{"formula": "Si–Si bond scission in SiF3-SiF3 (Si cluster model) by aqueous OH⁻", "case": "explicit solvation by 3 further H2O, 1 mol dm⁻³ etchant, by an associative mechanism", "xc": "r2SCAN-D4/SMD//B3LYP-D4", "remark": "this method missed its lab check; in ωB97M-V/SMD it lies below a neighboring minimum, so is no barrier from that side", "Gibbs energy of the fourth transition state relative to the separated reactants (Si-O forms and 2 H transfers, 25 °C) [kJ/mol]": -96.7}